First-principles data

With GGA-PBEsol, we obtain for Cu2Mn2PAs (P4mm) a net moment of 0.00 μB/atom. With GGA-PBE, we obtain for Sr2ZnMoO6 (Fm-3m, cubic) (remark: doubtful) a hole mass (harmonic mean over directions) of 0.725 m_e. With r²SCAN, we obtain for hcp yttrium (remark: without LO-TO splitting) a top optical phonon of 159 cm-1. With GFN1-xTB (tight binding), we obtain for TiMoS2Se2 (P3m1, trigonal) (remark: doubtful: it relaxed to a cell whose proportions differ from the given one's by over 8%) a volume of 18.7 Å³/atom. Calculations on ordered LiCa2Zn0.5Cd0.5 (R-3m, rhombohedral) (biaxial ε∥ = +3%, (0001) plane) with LDA yield a density of states within about 0.2 eV of the Fermi level of 0.974 states/eV per atom, an energy relative to the unstrained cell of 8.986 meV/atom and a mean in-plane stress, positive in tension of 1.875 GPa. Calculations on ordered MoS0.5Se1.5 (P3m1, trigonal) (biaxial ε∥ = +1.5%, (0001) plane) with GFN1-xTB (tight binding) (remark: doubtful: it relaxed to a cell whose proportions differ from the given one's by over 8%) yield a volume of 20.1 Å³/atom. Calculations on a sheet of Al2TeSe with GGA-PBEsol (remark: doubtful) yield an electron affinity of 3.73 eV. Calculations on CsCl-type iron monoaluminide (biaxial ε∥ = -0.8%, (001) plane) with PET-OMat-S (machine-learned potential) (remark: without LO-TO splitting) yield a top optical phonon of 348 cm-1. With LDA, we obtain for wurtzite aluminium antimonide (P63mc, hexagonal) (remark: doubtful) a mean electron mass of 0.15 m_e. As measured, AlSb (F-43m) has an electron mass of 0.39 m_e (300 K). Calculations on ordered ScIn0.5Al0.5O3 (R3, rhombohedral) (biaxial ε∥ = -1%, (0001) plane) with GGA-PBE (remark: doubtful) yield a hole mass (harmonic mean over directions) of 1.562 m_e. Calculations on PtSSe (P-6m2, hexagonal) with optB88-vdW yield a volume of 20.2 Å³/atom. With PET-OMat-S+D3(BJ) (machine-learned potential), we obtain for 1T-SnSSe (biaxial ε∥ = +1.6%, (0001) plane) a volume of 24.1 Å³/atom. With GGA-PBE, we obtain for BCT-zinc monoxide an energy of formation of -1.41 eV/atom. Experimentally, ZnO (zincite, P63mc) has a formation enthalpy of -1.81 eV/atom (298 K). Calculations on Cr3MnSe4 (P2/m, monoclinic) with GGA-PBEsol yield a shortest distance from Se to its first shell of neighbours of 2.507 Å and a longest distance from Se to its first shell of neighbours of 2.572 Å. With GGA-PBE, we obtain for ordered Ba0.5Sr0.5TiO3 (Amm2, orthorhombic) (+3% [010] uniaxial strain) a longest distance from Ba to its first shell of neighbours of 2.929 Å and a mean transverse strain of -1.226 %. Calculations on α-trisilicon tetranitride (biaxial ε∥ = -1.2%, (0001) plane) with r²SCAN yield a mean electronic relative permittivity of 4.015. When unstrained Si3N4 (amorphous) is measured, the electronic permittivity is 3.8.